Simulation summary

Crystal & Symmetry & Method & Remark & Result \\
\hline
SrYPb4 & I-4m2 & r2SCAN & - & density of states within about 0.2 eV of the Fermi energy 0.514 states/eV per atom \\
ZrMo2CN2 & I4mm & HSE06 & doubtful: it includes the strain energy of another functional's geometry & E$_{f}$ -0.5 eV/atom \\
BiSb$_{3}$S$_{4}$Br$_{4}$ & #1 & PET-OMAD-S+D3(BJ) (machine-learned potential) & - & E$_{f}$ -0.7 eV/atom \\
CaAuF5 & P-1 & r2SCAN & - & E$_{f}$ -2.5 eV/atom \\